Calculated properties

Ti3Pd4 (R-3, no. 148), neutral antisite titanium on the palladium sublattice (14-fold site), 28-atom supercell by DFT (r2SCAN) → average displacement of first-nearest-neighbor atoms away from the defect site -0.011 Å, largest atomic shift in the host crystal 0.357 Å
Al7As5Sb2 (R3m, no. 160), neutral arsenic-site vacancy (site 3 of 5), 42-atom supercell by DFT (r2SCAN) → average displacement of first-nearest-neighbor atoms away from the defect site -0.208 Å, largest atomic shift in the host crystal 0.499 Å
Hf4SSe6Te (P3m1, no. 156), neutral selenium-site vacancy (site 1 of 6), 36-atom supercell by r2SCAN+D3(BJ) → average displacement of first-nearest-neighbor atoms away from the defect site 0.369 Å, largest atomic shift in the host crystal 0.390 Å
CsMgInAs2 (C2/m, no. 12), neutral arsenic-site vacancy (3-fold site), 30-atom supercell by DFT (r2SCAN) → average displacement of first-nearest-neighbor atoms away from the defect site -0.094 Å, largest atomic shift in the host crystal 0.187 Å
In2Ga2PAs3 (Pm, no. 6), neutral antisite arsenic on the indium sublattice (site 2 of 4), 32-atom supercell by DFT (r2SCAN) → average displacement of first-nearest-neighbor atoms away from the defect site -0.013 Å, largest atomic shift in the host crystal 0.068 Å
V12RuGe3 (Pmmm, no. 47), neutral antisite germanium on the vanadium sublattice (site 1 of 5), 32-atom supercell by DFT (r2SCAN) → average displacement of first-nearest-neighbor atoms away from the defect site 0.023 Å, largest atomic shift in the host crystal 0.118 Å
Na2TlInS4 (P2/m), neutral Tl vacancy, 32-atom cell by DFT (r2SCAN) → average displacement of first-nearest-neighbor atoms away from the defect site 0.056 Å, largest atomic shift in the host crystal 0.085 Å
Pt12PdIn3 (P4/mmm, no. 123), neutral indium-site vacancy (site 1 of 2), 32-atom supercell by DFT (r2SCAN) → average displacement of first-nearest-neighbor atoms away from the defect site -0.062 Å, largest atomic shift in the host crystal 0.101 Å
ZrPd6Bi (P4/mmm, no. 123), neutral antisite palladium on the bismuth sublattice, 32-atom supercell by DFT (r2SCAN) → average displacement of first-nearest-neighbor atoms away from the defect site -0.051 Å, largest atomic shift in the host crystal 0.061 Å
La2MnRh4Ge3 (P-4m2, no. 115), neutral rhodium-site vacancy (site 2 of 3), 30-atom supercell by DFT (r2SCAN) (remark: not the ground state) → average displacement of first-nearest-neighbor atoms away from the defect site -0.108 Å, largest atomic shift in the host crystal 0.139 Å
Pt5AgZn6 (Cmmm, no. 65), neutral platinum-site vacancy (site 1 of 3), 36-atom supercell by DFT (r2SCAN) → average displacement of first-nearest-neighbor atoms away from the defect site -0.046 Å, largest atomic shift in the host crystal 0.083 Å
Hf3Ta4NbC8 (Cm, no. 8), neutral hafnium-site vacancy (site 3 of 3), 48-atom supercell by DFT (r2SCAN) → average displacement of first-nearest-neighbor atoms away from the defect site 0.073 Å, largest atomic shift in the host crystal 0.087 Å